DFT results

- Si3GeC4 (P-43m): PBEsol density 3.969 g/cm³, mean distance to the nearest neighbour 1.901 Å, lattice constant a 4.409 Å, mean distance from Si to its 4 nearest neighbours 1.893 Å, mean distance from Ge to its 4 nearest neighbours 1.960 Å
- HfZrTi2O8 (Pmmm): PBE density 5.765 g/cm³, mean distance to the nearest neighbour 2.018 Å, lattice constant a 3.123 Å, lattice constant b 6.729 Å, lattice constant c 6.764 Å, mean distance from Hf to its 6 nearest neighbours 2.069 Å
- trigonal InGa2Al9N12 (indium gallium aluminum nitride) (#157): PBEsol density 4.186 g/cm³, mean distance to the nearest neighbour 1.908 Å, lattice constant a 5.471 Å, lattice constant c 10.18 Å, mean distance from Ga to its 4 nearest neighbours 1.924 Å, mean distance from In to its 4 nearest neighbours 2.103 Å
- MnCdV2O7 (C2): LDA (remark: not the ground state) density 4.695 g/cm³, mean distance to the nearest neighbour 1.781 Å, lattice constant a 6.490 Å, lattice constant b 8.603 Å, lattice constant c 4.929 Å, β of the conventional cell 101.5 °
- Ru4Co2CuNiAl4 (C2/m): PBE density 8.152 g/cm³, mean distance to the nearest neighbour 2.512 Å, lattice constant a 8.204 Å, lattice constant b 6.015 Å, lattice constant c 6.541 Å, β of the conventional cell 108.3 °
- rhombohedral KAg3H2N2 (#160): PBE density 5.293 g/cm³, mean distance to the nearest neighbour 1.654 Å, lattice constant a 4.483 Å, lattice constant c 21.23 Å, mean distance from K to its nearest neighbour 2.241 Å, mean distance from Ag to its nearest neighbour 2.289 Å
- cubic Hf3N4 (hafnium nitride) (#227): r2SCAN density 10.72 g/cm³, mean distance to the nearest neighbour 2.106 Å, lattice constant a 9.016 Å, mean distance from Hf to its 4 nearest neighbours 2.149 Å; vs measured: Hf3N4 (cubic (c-Hf3N4), I-43d): density 13.06 g/cm³
- monoclinic Cd4Zn3HgSe8 (cadmium zinc mercury selenide) (#8): PBE density 5.608 g/cm³, mean distance to the nearest neighbour 2.557 Å, lattice constant a 12.04 Å, lattice constant b 8.510 Å, lattice constant c 8.544 Å, β of the conventional cell 90.01 °
- monoclinic Pb3ZrTiSnO9 (#6): r2SCAN density 8.251 g/cm³, mean distance to the nearest neighbour 2.066 Å, lattice constant a 5.859 Å, lattice constant b 4.055 Å, lattice constant c 9.079 Å, β of the conventional cell 107.3 °
- monoclinic Zr8SiCN6 (#12): r2SCAN density 6.751 g/cm³, mean distance to the nearest neighbour 2.308 Å, lattice constant a 11.20 Å, lattice constant b 6.570 Å, lattice constant c 7.966 Å, β of the conventional cell 134.2 °
- Si8GeCSn6 (Cm): PBE density 4.353 g/cm³, mean distance to the nearest neighbour 2.362 Å, lattice constant a 14.27 Å, lattice constant b 8.248 Å, lattice constant c 7.980 Å, β of the conventional cell 123.9 °
- monoclinic Al6Ga2P7N (#8): PBE density 2.860 g/cm³, mean distance to the nearest neighbour 2.236 Å, lattice constant a 13.16 Å, lattice constant b 7.575 Å, lattice constant c 6.199 Å, β of the conventional cell 90.13 °
- 2H-BaMnO3 (#194): r2SCAN density 5.810 g/cm³, mean distance to the nearest neighbour 2.095 Å, lattice constant a 5.702 Å, lattice constant c 4.877 Å, mean distance from Mn to its 6 nearest neighbours 1.905 Å; vs measured: a = 5.7, c = 4.8 Å (BaNiO3 type, low-temperature form); BaMnO3 (β, hexagonal, P63/mmc): density 6.07 g/cm³ (pycnometry)
- orthorhombic Hf3SnO8 (hafnium tin oxide) (#42): r2SCAN (remark: doubtful: the cell's symmetry or starting geometry may have kept it from a lower structure) density 9.750 g/cm³, mean distance to the nearest neighbour 2.026 Å, mean distance from Sn to its 4 nearest neighbours 1.981 Å
- hexagonal Nb3CN2 (#182): PBEsol density 8.342 g/cm³, mean distance to the nearest neighbour 2.200 Å, lattice constant a 5.188 Å, lattice constant c 5.444 Å, mean distance from N to its 6 nearest neighbours 2.201 Å, mean distance from C to its 6 nearest neighbours 2.199 Å
- monoclinic LaScGe2Si2 (#3): PBE density 5.073 g/cm³, mean distance to the nearest neighbour 2.630 Å, lattice constant a 5.661 Å, lattice constant b 5.645 Å, lattice constant c 8.334 Å, β of the conventional cell 108.7 °
- orthorhombic Li2La2Si2Ge (#36): PBEsol density 4.853 g/cm³, mean distance to the nearest neighbour 2.705 Å, lattice constant a 4.477 Å, lattice constant b 18.70 Å, lattice constant c 6.871 Å, mean distance from Ge to its 3 nearest neighbours 2.485 Å
- monoclinic Cd2Al4Se3S5 (#8): LDA density 4.332 g/cm³, mean distance to the nearest neighbour 2.448 Å, lattice constant a 12.70 Å, lattice constant b 7.359 Å, lattice constant c 7.329 Å, β of the conventional cell 125.2 °
- tetragonal In2SbAs (#115): PBEsol density 5.691 g/cm³, mean distance to the nearest neighbour 2.695 Å, mean distance from As to its 4 nearest neighbours 2.665 Å, mean distance from Sb to its 4 nearest neighbours 2.785 Å
- monoclinic Li2CO3 (#12): PBEsol density 2.305 g/cm³, mean distance to the nearest neighbour 1.545 Å, lattice constant a 8.467 Å, lattice constant b 4.872 Å, lattice constant c 5.306 Å, β of the conventional cell 103.5 °; vs measured: Li2CO3 (zabuyelite, C2/c): density 2.09 g/cm³ (single crystal, 289 K, heavy liquid)
- orthorhombic MgZnSSe (#24): PBEsol density 3.708 g/cm³, mean distance to the nearest neighbour 2.396 Å, lattice constant a 5.653 Å, lattice constant b 5.673 Å, lattice constant c 11.21 Å, mean distance from Zn to its 4 nearest neighbours 2.389 Å
- cubic Ca2CrReO6 (calcium chromium rhenium oxide) (#225): PBE (remark: doubtful) density 5.918 g/cm³, mean distance to the nearest neighbour 2.093 Å, lattice constant a 7.747 Å, mean distance from Ca to its 12 nearest neighbours 2.739 Å
- orthorhombic Pb3STe2 (#69): PBEsol density 8.127 g/cm³, mean distance to the nearest neighbour 3.033 Å, mean distance from S to its 6 nearest neighbours 3.069 Å
- tetragonal Sr2ZrTiO6 (strontium zirconium titanium oxide) (#123): LDA density 5.404 g/cm³, mean distance to the nearest neighbour 2.122 Å, lattice constant a 5.612 Å, lattice constant c 4.003 Å, mean distance from Sr to its 12 nearest neighbours 2.815 Å